DFT results

bare anatase TiO2(101), ordered monolayer of the thiol C7H8S (R-SH → RS* + H*, R = benzyl, H* on a surface anion), 2.58 molecules per nm², 1 per cell by rev-vdW-DF2 (remark: this kind of calculation missed its lab check; such tilts were far too large; protons moved, so the layer isn't quite the equation's product) → θ$_{tilt}$ of the chains (vs surface normal) 71 degrees
bare Ru(10-10), ordered monolayer of the thiol C4H10S (R-SH → RS* + ½ H2, R = butyl), 4.36 molecules per nm², 1 per cell by rev-vdW-DF2 (remark: this kind of calculation missed its lab check; such tilts were far too large) → θ$_{tilt}$ of the chains (vs surface normal) 42 degrees
bare Al(111), ordered monolayer of the carboxylic acid C5H10O2 (R-COOH → RCOO* + ½ H2, R = butyl), 3.63 molecules per nm², 1 per cell by rev-vdW-DF2 (remark: this kind of calculation missed its lab check; such tilts were far too large) → θ$_{tilt}$ of the chains (vs surface normal) 73 degrees